compound & space group & functional & result \\
\hline
AgH3F4 & R-3c, rhombohedral & r²SCAN & in-plane (ab) electron effective mass 0.57 m_e; electron effective mass along [001] 0.59 m_e \\
ordered Rb0.5Na0.5AgSe & P-3m1, trigonal & r²SCAN+rVV10 & in-plane (ab) electron effective mass 0.077 m_e; electron effective mass along [001] 0.29 m_e \\
BaAuH2 & P2_1/c, monoclinic & r²SCAN & conduction-band effective mass along a 0.51 m_e; electron effective mass along b 0.85 m_e; me* (⊥ ab) 3.1 m_e \\
CaHf(AsO4)2 & C2/m, monoclinic & r²SCAN & electron effective mass along b 0.49 m_e; conduction-band effective mass at 2° from the a axis 0.92 m_e; electron effective mass along a direction 2° from the reciprocal axis c* 2.6 m_e \\
C14H12Cl3N5Os & C2/c & r²SCAN+rVV10 & me* along [10−1] 0.95 m_e \\
Zn(NO3)2·2H2O & P2_1/c, monoclinic & r²SCAN+rVV10 & electron effective mass at 2° from the normal to the bc plane 3.1 m_e; electron effective mass along a direction 2° from [001] 9.4 m_e; electron effective mass along b 11 m_e \\
RbLiSnO2 & C2/m, monoclinic & r²SCAN+rVV10 & conduction-band effective mass at 4° from the a axis 0.65 m_e; electron effective mass along b 0.81 m_e; electron effective mass along a direction 4° from the reciprocal axis c* 2.6 m_e \\
ordered RbLiPS3 & C2/m, monoclinic & r²SCAN+rVV10 & electron effective mass along b 0.38 m_e; electron effective mass along a direction 4° from [001] 0.69 m_e; electron effective mass at 4° from the normal to the bc plane 2.4 m_e \\
Rb2NaSrCl5 & Cmc2_1, orthorhombic & r²SCAN+rVV10 & conduction-band effective mass along a 0.41 m_e; electron effective mass along [001] 0.46 m_e; electron effective mass along b 0.48 m_e \\
RbTbCdTe3 & Cmcm, orthorhombic & r²SCAN+rVV10 & conduction-band effective mass along a 0.24 m_e; electron effective mass along [001] 1.3 m_e; electron effective mass along b 1.7 m_e \\
Li2MnIrO6 & C2 & r²SCAN+U & electron effective mass along b 5.5 m_e; conduction-band effective mass at 4° from the a axis 10 m_e \\
AgInTeS & Cc, monoclinic & r²SCAN+rVV10 & electron effective mass along a direction 15° from the reciprocal axis c* 0.096 m_e; conduction-band effective mass at 15° from the a axis 0.11 m_e; electron effective mass along b 0.12 m_e \\
La2NiScO6 & P2_1/c, monoclinic & r²SCAN+U & conduction-band effective mass along a 0.63 m_e; electron effective mass along b 0.89 m_e \\
K2OsI2Cl4 & C2/m, monoclinic & r²SCAN+rVV10 & electron effective mass along a direction 20° from the reciprocal axis c* 0.81 m_e; electron effective mass along b 3.2 m_e \\
TaOAt2 & C2/m & r²SCAN+rVV10 & electron effective mass along a direction 6° from [001] 0.65 m_e; electron effective mass along b 0.70 m_e; electron effective mass at 6° from the normal to the bc plane 3.4 m_e \\
LaAuSe2 & Pbcm, orthorhombic & r²SCAN+rVV10 & electron effective mass along [001] 0.17 m_e; electron effective mass along b 0.40 m_e; conduction-band effective mass along a 1.2 m_e \\
HgGe2I4 & R-3m & r²SCAN+rVV10 & in-plane (ab) electron effective mass 0.25 m_e; electron effective mass along [001] 1.1 m_e \\
C16H19BrN2O & P-1, triclinic & r²SCAN+rVV10 & me* (5° from [110]) 3.3 m_e; me* (16° from [1−1−1]) 33 m_e; me* (21° from [101]) 50 m_e \\
Fr3OsH7 & Fmm2, orthorhombic & r²SCAN & electron effective mass along b 0.19 m_e; electron effective mass along [001] 0.77 m_e; conduction-band effective mass along a 0.78 m_e \\
NaCaMn2(HPO4)2(PO4) & C2/c & r²SCAN+U & conduction-band effective mass at 11° from the a axis 0.48 m_e; electron effective mass along b 0.49 m_e; electron effective mass along a direction 11° from the reciprocal axis c* 0.52 m_e \\
BiRuO4 & C2/c, monoclinic & r²SCAN & electron effective mass along a direction 15° from [001] 0.68 m_e; electron effective mass along b 1.2 m_e; electron effective mass at 15° from the normal to the bc plane 2.3 m_e \\
Sr7Ag2Al6F34 & C2/m, monoclinic & r²SCAN & electron effective mass along [001] 0.79 m_e; me* (⊥ bc) 1.4 m_e; electron effective mass along b 1.5 m_e \\
Cd(SH)Cl & Pmn2_1, orthorhombic & r²SCAN & conduction-band effective mass along a 0.29 m_e; electron effective mass along b 0.31 m_e; electron effective mass along [001] 0.40 m_e \\
MgCr3(SO4)3(SeO4)3 & P1, triclinic & r²SCAN+U & electron effective mass along a direction 16° from [001] 8.6 m_e; conduction-band effective mass at 16° from the a axis 21 m_e; effective electron mass at 10° to the b* axis 25 m_e \\